Simulation summary

transition-state theory on RPBE//r2SCAN+rVV10 gives the ligand transfer F* + SOCl2 → Cl* + SOFCl, which hands Cl to a top Si atom (originally bonded to 3 O and 1 F) on α-cristobalite SiO2(101), θ(F) = 4.9 nm⁻² (surface area of 1.63 nm² per cell) (remark: r2SCAN+rVV10 missed its lab check on barriers) a log10 of the reaction rate per free site (s⁻¹) from the gas at 1 Torr and 150 °C of -32.7, a log10 of the reaction rate per free site (s⁻¹) from the gas at 1 Torr and 250 °C of -26.3 and a log10 of the reaction rate per free site (s⁻¹) from the gas at 1 Torr and 350 °C of -21.9.
transition-state theory on HSE06-D3(BJ)//r2SCAN+rVV10 gives the reaction GeH3SiH3(g) → GeH2SiH3* + H* (dissociative adsorption) at the two atoms of one dimer (bare Si and bare Si) on (2×1) reconstruction of clean Si(001) (in-plane supercell area of 2.36 nm²) (remark: r2SCAN+rVV10 missed its lab check on barriers) a log10 of the reaction rate per free site (s⁻¹) from the gas phase at 1 Torr and 600 °C of 4.5, a log10 of the reaction rate per free site (s⁻¹) from the gas phase at 1 Torr and 800 °C of 4.0, a log10 of the reaction rate per free site (s⁻¹) from the gas phase at 1 Torr and 1000 °C of 3.7, a log_10 k(400 °C) for barrier crossing by the adsorbed reactant (k in s⁻¹) of 10.2, a log_10 k(600 °C) for barrier crossing by the adsorbed reactant (k in s⁻¹) of 10.7 and a log_10 k(800 °C) for barrier crossing by the adsorbed reactant (k in s⁻¹) of 11.0.